First-principles data

crystal	symmetry	observed	functional	result
wurtzite InSb	#186	InSb (F-43m): density 5.78 g/cm³ (300 K); InSb (zincblende, F-43m): cohesive energy 2.8 eV per atom	r2SCAN+rVV10	crystal density 5.67 g/cm^3; formation energy with respect to competing phases 9 meV/atom; cohesive energy of the solid 2.91 eV atom⁻¹
Ni2CuSi2	P21/m	-	r2SCAN	crystal density 6.58 g/cm^3; formation energy with respect to competing phases 61 meV/atom; cohesive energy of the solid 4.83 eV atom⁻¹; electronic density of states at the Fermi level N(E_F) 0.28 per eV per atom